formula	case	functional	remark	result
amorphous In-Zn-O with In:Zn = 5:1	In atom (bonded to 5 O at 2.06 to 2.18 Å), quenched structure 5, no defects	LAK on r2SCAN geometries	such values missed their lab check, which had only other elements; a learned potential made the glass	C_Q(¹¹⁵In) 312 MHz
amorphous In-Ga-Zn oxide (In:Ga:Zn = 3:2:1)	In atom (bonded to 6 O; 3.40 Å from the defect) (the higher in coupling of 2 such) at an O vacancy holding one H (charge +1; as H on metal; the missing O was bonded to 2 In and 1 Ga; nearest metals In at 1.9 Å, In at 2.1 Å, Ga at 2.7 Å, Ga at 3.1 Å and Ga at 3.4 Å)	LAK on r2SCAN geometries	such values missed their lab check, which had only other elements; a learned potential made the glass	C_Q(¹¹⁵In) -206 MHz
amorphous In-Ga-O with In:Ga = 1:5	In atom (bonded to 6 O; 3.82 Å from the defect) at an O vacancy with one H 2.8 Å away (charge -1; as H on metal; the missing O was bonded to 3 Ga; the metals nearest to the vacant site are Ga at 1.5 Å, Ga at 1.7 Å, Ga at 2.2 Å, Ga at 3.2 Å and Ga at 3.3 Å)	DFT (r2SCAN)	such values missed their lab check, which had only other elements; a learned potential made the glass; metals trap two of the electrons, and in HSE06 such forms are almost never as stable as charge +1	C_Q(¹¹⁵In) 113 MHz; electric-field-gradient (EFG) asymmetry η 0.31
amorphous In-Ga-O with In:Ga = 2:1	In atom (bonded to 7 O; to 6 O without the defect; 3.64 Å from the defect) at interstitial H (charge -1; as a hydroxyl; nearest metals In at 2.5 Å, In at 2.7 Å, In at 2.7 Å, In at 2.7 Å and In at 2.8 Å)	LAK on r2SCAN geometries	such values missed their lab check, which had only other elements; a learned potential made the glass; metals trap two of the electrons, and in HSE06 such forms are almost never as stable as charge +1; includes a lasting rearrangement of the glass; the sign means little, as η is near 1	C_Q(¹¹⁵In) -158 MHz
amorphous In-Ga-Zn oxide (In:Ga:Zn = 3:1:1)	In atom (bonded to 5 O; 3.32 Å from the defect) at an O vacancy with one H 2.7 Å away (charge -1; as H on metal; the missing O was bonded to 2 In and 1 Ga; the metals nearest to the vacant site are In at 1.5 Å, Ga at 1.7 Å, In at 2.9 Å, Zn at 3.2 Å and In at 3.3 Å)	DFT (r2SCAN)	such values missed their lab check, which had only other elements; a learned potential made the glass; metals trap two of the electrons, and in HSE06 such forms are almost never as stable as charge +1; includes a lasting rearrangement of the glass	C_Q(¹¹⁵In) 156 MHz; electric-field-gradient (EFG) asymmetry η 0.59
amorphous In-Zn-O with In:Zn = 1:1	In atom (neighbours O at 2.13, 2.19, 2.20, 2.23 and 2.26 Å; H at 1.95 Å; nearest metal Zn at 3.07 Å; 1.95 Å from the defect) at an O vacancy holding one H (charge -1; as H on metal; the missing O was bonded to 3 In; nearest metals In at 2.1 Å, In at 2.2 Å, In at 2.3 Å, Zn at 3.1 Å and Zn at 3.2 Å)	DFT (r2SCAN)	such values missed their lab check, which had only other elements; a learned potential made the glass; it may ionize in a larger cell; metals trap two of the electrons, and in HSE06 such forms are almost never as stable as charge +1	C_Q(¹¹⁵In) -133 MHz; electric-field-gradient (EFG) asymmetry η 0.62
amorphous In-Ga-Zn-O (In:Ga:Zn = 10:1:1)	In atom (bonded to 6 O at 2.06 to 2.29 Å) (the higher in coupling of 2 such), quenched structure 5, no defects	LAK on r2SCAN geometries	such values missed their lab check, which had only other elements; a learned potential made the glass	C_Q(¹¹⁵In) 179 MHz
amorphous In-Ga oxide (In:Ga = 3:1)	In atom (neighbours O at 2.05, 2.11, 2.11, 2.12 and 2.47 Å; nearest metal Ga at 3.35 Å; 2.91 Å from the defect) at interstitial H (charge +1; as a hydroxyl; nearest metals Ga at 2.4 Å, In at 2.6 Å, In at 2.7 Å, In at 2.9 Å and In at 3.1 Å)	LAK on r2SCAN geometries	such values missed their lab check, which had only other elements; a learned potential made the glass	C_Q(¹¹⁵In) 227 MHz; electric-field-gradient (EFG) asymmetry η 0.68